Simulation summary

## aqueous species Zn(NH$_{2}$OH)$_{2}$(H$_{2}$O)$_{4}$²⁺, octahedral, singlet, ligand bound by 1 O on N and 1 amine N, protonated at O on N and amine N; ligand, in any protonation state: hydroxylamine
B3LYP-D4/C-PCM with no outer waters results
remark: a structure keeps a stray imaginary mode
bond length from Zn to the ligand's O on N: 2.083 Å
Zn–N(amine) bond length: 2.143 angstrom
shortest zinc–water bond length: 2.141 angstrom
longest Zn–O(H2O) bond: 2.201 angstrom